r²SCAN predicts that the Ir_Al defect in cubic Al3Ti (1 out of 24) has a substitution energy E_sub of -2.27 eV.
PET-OMAD-S (machine-learned potential) gives Cu substituting for Au in Heusler ZrAu2In (Fm-3m) (1 in 16) a substitution energy E_sub of 0.63 eV.
HSE06+D3(BJ) gives vanadium replacing Nb in 1T-NbS2 (P-3m1, no. 164) (1 out of 9) (remark: doubtful: it includes the strain energy of another functional's geometry) a substitution energy E_sub of -0.14 eV.
GGA-PBEsol predicts that the I_Se defect (next to 1 Cd and 3 Zn) in Cd3S2Se3Zn2 (Cm, no. 8) (1 out of 9) has a substitution energy E_sub of 1.20 eV.
HSE06 gives the Cd_In defect (site 2 of 5) in As3GaIn5P3 (Pm, no. 6) (1 out of 10) (remark: doubtful: it includes the strain energy of another functional's geometry) a substitution energy E_sub of 1.12 eV.
OFR2 gives the Zn_Sn defect in Pt2ScSn (P63/mmc, no. 194) (1 out of 8) (remark: doubtful: it includes the strain energy of another functional's geometry) a substitution energy E_sub of 0.31 eV.
GGA-PBEsol predicts that the Br_S defect (site 2 of 4) in S6Sn3Te2Zr (Cm, no. 8) (1 out of 12) has a substitution energy E_sub of -0.52 eV.
HSE06 gives the In_Sn defect in Ga2MgN4Sn (I-42m, no. 121) (1 out of 4) (remark: doubtful: it includes the strain energy of another functional's geometry) a substitution energy E_sub of 2.10 eV.
HSE06 gives the Nb_Si defect in B2 RuSi (1 out of 16) (remark: doubtful) a substitution energy E_sub of 1.14 eV.
SevenNet-l3i5 (machine-learned potential) predicts that the Ir_Pt defect in CoPtTiW (Pmmm, no. 47) (1 out of 8) (remark: doubtful: it relaxed to a cell whose proportions differ from the given one's by over 8%) has a substitution energy E_sub of 0.18 eV.
PET-OMAD-S (machine-learned potential) gives Ta substituting for V (site 2 of 3) in V5Al (C2/m) (1 in 20) a substitution energy E_sub of 0.21 eV.
r²SCAN gives the Bi_Cd defect (site 1 of 3) in Cd3Te4Zn (Pm, no. 6) (1 out of 12) (remark: doubtful) a substitution energy E_sub of 2.34 eV.
LDA gives Au substituting for Sn in L12 Pt3Sn (Pm-3m) (1 in 8) (remark: doubtful: it includes the strain energy of another functional's geometry) a substitution energy E_sub of 1.83 eV.
GGA-PBEsol predicts that the As_Sn defect in Pt2Si2Sn (P63/mmc, no. 194) (1 out of 8) has a substitution energy E_sub of 0.83 eV.
SevenNet-0+D3(BJ) (machine-learned potential) gives the S_O defect (2-fold site) in H4O4P2Zn (Pmma, no. 51) (1 out of 16) a substitution energy E_sub of 2.70 eV.
GGA-PBEsol predicts that Al substituting for Te in BaH2TeO2F4 (Pmn21) (1 in 4) has a substitution energy E_sub of -3.40 eV.
HSE06 gives the W_Pd defect in kotulskite (PdTe) (P63/mmc, no. 194) (1 out of 16) a substitution energy E_sub of 2.55 eV.
r2SCAN+D4 predicts that Al substituting for In (site 3 of 8) in In8P3As5 (P3m1) (1 in 24) (remark: doubtful: it includes the strain energy of another functional's geometry) has a substitution energy E_sub of -0.49 eV.
HSE06 gives the As_In defect in CuAu-ordered CuInS2 (P-4m2, no. 115) (1 out of 8) a substitution energy E_sub of 2.66 eV.
PET-OMat-S (machine-learned potential) gives Sn substituting for Ti in C54 TiSi2 (Fddd) (1 in 12) a substitution energy E_sub of 4.58 eV.
GGA-PBEsol predicts that the Ni_Pt defect in Cd4Pt2Sr (P42/mnm, no. 136) (1 out of 8) has a substitution energy E_sub of 1.19 eV.
HSE06 gives Ga substituting for Cd in Mg2CdZnS4 (I-42m) (1 in 4) (remark: doubtful: it includes the strain energy of another functional's geometry) a substitution energy E_sub of 1.46 eV.
r²SCAN predicts that the Mg_In defect (6-fold site) in In3Pt2 (P-3m1, no. 164) (1 out of 18) (remark: doubtful) has a substitution energy E_sub of -0.77 eV.
BEEF-vdW gives Mg substituting for Ba (20-fold site) in orthorhombic Ba2SiO4 (Pnma) (1 in 8) a substitution energy E_sub of 2.20 eV.
GGA-PBEsol gives S substituting for O (site 2 of 3) in Sr2MnGe2O7 (P-421m) (1 in 28) a substitution energy E_sub of 2.10 eV.
GGA-PBEsol gives Lu substituting for Nb in NbTe4 (C2/c) (1 in 6) a substitution energy E_sub of -1.44 eV.
vdW-DF gives the Zn_Ir defect in IrMo3 (Pm-3n, no. 223) (1 out of 8) (remark: doubtful: it includes the strain energy of another functional's geometry) a substitution energy E_sub of 0.36 eV.
vdW-DF-cx gives S substituting for O (site 3 of 3) in Lu2Si2O7 (C2/m) (1 in 28) (remark: doubtful: it includes the strain energy of another functional's geometry) a substitution energy E_sub of 3.93 eV.
r²SCAN gives the Ag_V defect in Mg2O4V (Fd-3m, no. 227) (1 out of 4) (remark: doubtful) a substitution energy E_sub of 7.11 eV.
GGA-PBEsol gives the Be_Cu defect (site 1 of 5) in Cu2O4W (P-1, no. 2) (1 out of 8) a substitution energy E_sub of -2.15 eV.
r²SCAN predicts that V substituting for Ta in TiTaSn4 (I4/mcm) (1 in 4) has a substitution energy E_sub of -0.04 eV.
SOGGA gives the Sn_As defect in As2BaO8Pt (C2/m, no. 12) (1 out of 6) (remark: doubtful: it includes the strain energy of another functional's geometry) a substitution energy E_sub of 1.37 eV.